Simulation summary

formula; space group; method; remark; formation energy [eV per atom]
Na2BaS2; I4/mmm; WC; -; -1.37
NaSeO4; P-1; r2SCAN; -; -0.98
InAlSe2; Cm; LDA; doubtful: it includes the strain energy of another functional's geometry; -0.59
InGaAlBAs4; I-4; rev-vdW-DF2; -; -0.14
PtGeSi; P-62m; PET-OMat-S (machine-learned potential); -; -0.15
TaV2Si6; C222; PET-OMat-S (machine-learned potential); -; -0.46
Sr2OsH6; Fm-3m; r2SCAN+D3(BJ)-ATM; -; -0.71
In6Sb3Te2Se; C2/m; r2SCAN; -; -0.28
CaRu3B2; P6/mmm; HSE06; doubtful: it includes the strain energy of another functional's geometry; -0.30
HfZrSnS6; R3; vdW-DF2; -; -1.35
CaCu2Ge2; I4/mmm; SevenNet-l3i5 (machine-learned potential); -; -0.38
GeSi5C2; R3m; r2SCAN; -; 0.32
SrNiSeO6; P312; PBEsol; -; -1.41
Sn2Ge3C; P3m1; LDA; doubtful: it includes the strain energy of another functional's geometry; 0.43
Ca2ZnSSe2; Cmc21; PBEsol; -; -1.49
In3BN2SbP; Cm; HSE06; -; 0.13